Simulation summary

BaSrPI in R3̄m, No. 166 | r²SCAN | energy relative to competing phases 7 meV/atom